Task: estimate the r2SCAN meta-GGA result for B19 WIr (Pmma).
Answer: magnetic moment per atom 0.00 μB/atom

Q: What does r2SCAN+rVV10 give for Be2ZrTiTe2 (Amm2)?
A: The magnetic moment per atom is 0.00 μB/atom.

Q: What does r2SCAN meta-GGA give for monoclinic Ca$_{2}$MnTiO$_{6}$ (P2$_{1}$/c)?
A: The magnetic moment per atom is 0.00 μB/atom.

Q: What does r2SCAN meta-GGA give for orthorhombic BeAl$_{2}$SiO$_{6}$ (Cmce)?
A: The magnetic moment per atom is 0.00 μB/atom.

Task: estimate the r2SCAN+rVV10 result for monoclinic PdAlGe$_{2}$Ir$_{2}$Te$_{3}$ (P2$_{1}$/c).
Answer: magnetic moment per atom 0.00 μB/atom

Task: estimate the r2SCAN meta-GGA result for tetragonal HfZr$_{2}$Pd$_{3}$ (P4mm).
Answer: magnetic moment per atom 0.00 μB/atom

Q: What does r2SCAN meta-GGA give for trigonal PmSmF$_{6}$ (P321) (remark: 4f moments left out)?
A: The magnetic moment per atom is 0.00 μB/atom.

Task: estimate the r2SCAN meta-GGA result for orthorhombic Cd$_{2}$BeO$_{3}$ (Cmcm).
Answer: magnetic moment per atom 0.00 μB/atom